Calculated properties

1T-silicon ditelluride was studied in r2SCAN, where its density of states within about 0.4 eV of the Fermi level equals 0.397 states/eV per atom.

Within EAM (force field), orthorhombic Pd4Au5 (Immm) is found to have a bulk modulus of 176 GPa.

A (101) film of Rh5Al (about 11 Å thick ({331} on the underlying cubic axes), with Ir for the outermost Rh) was studied in r2SCAN, where its work function equals 4.86 eV.

Within HSE06, monoclinic ordered Ba0.5Ca0.5Mn2Bi2 (Pm) (remark: not the ground state; doubtful: it relaxed to a cell whose proportions differ from the given one's by over 8%) is found to have a density of states within about 0.4 eV of the Fermi level of 0.180 states/eV per atom, a spin polarisation near the Fermi level of -25.87 %, a largest spin moment on one atom of 4.749 μB and an energy of mixing from CaMn2Bi2 and BaMn2Bi2 in the P21/m structure of 10.79 meV/atom.

Within r²SCAN+rVV10, Bi substituting for Sn (site 6 of 7) in Sn7Si9 (Pmm2) (1 in 14) is found to have a substitution energy of 1.00 eV.

The In_Ta defect in 211 MAX phase Ta2AlC (1 in 16) was studied in r²SCAN+SOC, where its substitution energy equals 3.62 eV.

Within HSE06, the (0001) surface plane of trigonal Ti6Bi2N (P-3m1) (9.6 Å film) (remark: doubtful: it includes the strain energy of another functional's geometry) is found to have a surface energy of 1.60 J/m².

The (010) surface plane of orthorhombic K2AuCoO4 (Amm2) (11.1 Å film) was studied in PBEsol+U, where its net moment equals 0.25 μB per atom.

Within HSE06, the neutral C_i defect in trigonal ZrPd2P2 (P-3m1) (30-atom cell) is found to have a density of states within about 0.4 eV of the Fermi level of 0.430 states/eV per atom.

MoCoNi2 (Cmcm) was studied in r2SCAN, where its density of states within about 0.2 eV of the Fermi level equals 0.835 states/eV per atom.

Within PBEsol, the Ge_C defect (next to 3 Nb and 1 Si) in trigonal NbMo2SiC4 (P3m1) (1 in 16) is found to have a density of states within about 0.4 eV of the Fermi level of 0.504 states/eV per atom.

Within SCAN+rVV10, the (110) surface plane of tetragonal Ca3SnSe4 (P4/mmm) (14.7 Å film) (remark: doubtful: it includes the strain energy of another functional's geometry) is found to have a surface energy of 0.49 J/m².